DFT results

compound, functional, remark, "adatom adsorption energy at the lower step edge, referenced to the isolated atom (negative if bound) [eV]"
"a single Cu adatom at a close-packed step, with Co in every second site of its edge, of Cu(100)", GGA-PBEsol, the same calculation in r2SCAN+rVV10 missed its lab check on metal adatoms; the added element's arrangement is assumed, -3.870